DFT results

According to HSE06, Cd2Ge2AsP2Sb (space group C2) (remark: doubtful: it includes the strain energy of another functional's geometry) has a formation energy of -0.09 eV per atom.
According to PET-MAD-S 1.6 (machine-learned potential), ordered Mg0.5Zn0.5KF3 (space group #225) has a formation energy of -3.23 eV per atom.
According to r2SCAN+SOC, La6As2SbBi3 (space group C2/m) (remark: doubtful: it includes the strain energy of another functional's geometry) has a formation energy of -1.50 eV per atom.
According to PET-MAD-S 1.6 (machine-learned potential), ZrSc2N2 (space group #166) has a formation energy of -1.68 eV per atom.
According to BLYP, TiPdNiGa (space group F-43m) (remark: doubtful: it includes the strain energy of another functional's geometry) has a formation energy of -0.45 eV per atom.
According to HSE06, ZrNbAlC (space group P-6m2) has a formation energy of -0.73 eV per atom.
According to r2SCAN, In4N2PSb (space group #8) has a formation energy of 0.11 eV per atom.
According to r2SCAN+SOC, TaRu (space group Pnma) has a formation energy of -0.29 eV per atom.
At the r2SCAN level, Ni3Si (space group P63/mmc) shows a formation energy of -0.41 eV per atom. In the lab, Ni3Si (β', cubic, Pm-3m) shows a formation enthalpy of -35.5 kcal/mol, or -0.385 eV/atom.
According to r2SCAN+rVV10, ordered MnFeHf0.5Zr0.5Si2 (space group #21) has a formation energy of -0.61 eV per atom.
At the BEEF-vdW level, BaIn2Se4 (space group I422) shows a formation energy of -1.04 eV per atom.
At the MS2 level, Ti2SiSb3 (space group #115) shows a formation energy of -0.42 eV per atom.
At the LDA level, ZrBa2Li2Se3S2 (space group #12) (remark: doubtful: it includes the strain energy of another functional's geometry) shows a formation energy of -1.71 eV per atom.
At the PBEsol level, B2NP (space group #115) shows a formation energy of -0.38 eV per atom.
According to LDA, ordered Zr1.5Ti0.5N2O (space group #8) (remark: doubtful: it includes the strain energy of another functional's geometry) has a formation energy of -2.43 eV per atom.
According to rev-vdW-DF2, TiSnSe2Te2 (space group #156) has a formation energy of -0.52 eV per atom.
At the LDA level, VCo2Si2 (space group #139) shows a formation energy of -0.41 eV per atom.
According to r2SCAN, Ba2GeS4 (space group #11) has a formation energy of -1.74 eV per atom.
According to HSE06+D3(BJ), ordered Y2GeBr1.5Cl0.5 (space group #8) (remark: doubtful: it includes the strain energy of another functional's geometry) has a formation energy of -1.83 eV per atom.
According to PBEsol, Al2InAs2Sb (space group #156) has a formation energy of -0.24 eV per atom.
According to r2SCAN, YTeF (space group #129) has a formation energy of -2.20 eV per atom.
At the r2SCAN level, SnMg3CaN4 (space group #8) shows a formation energy of -0.73 eV per atom.
According to vdW-DF3-opt2, HgAuCsTe2 (space group #67) has a formation energy of -0.42 eV per atom.
At the PBEsol level, IrCa2 (space group #225) shows a formation energy of -0.14 eV per atom.
According to PBEsol, NiCuP (space group #216) has a formation energy of -0.30 eV per atom.
According to r2SCAN, ZrTa2Si6 (space group #21) has a formation energy of -0.48 eV per atom.
At the BEEF-vdW level, MgAgAsS4 (space group #82) shows a formation energy of -0.48 eV per atom.
At the r2SCAN level, SnNi2Ta2 (space group #65) shows a formation energy of -0.13 eV per atom.
At the PBEsol level, AuSc2Zn (space group #225) shows a formation energy of -0.61 eV per atom.
At the r2SCAN+D3(BJ) level, V4Te7Se (space group P3m1) shows a formation energy of -0.49 eV per atom.
According to r2SCAN+SOC, TaV2C2 (space group #15) has a formation energy of -0.62 eV per atom.
At the PET-OMat-S (machine-learned potential) level, LiNaKP (space group #160) shows a formation energy of -0.39 eV per atom.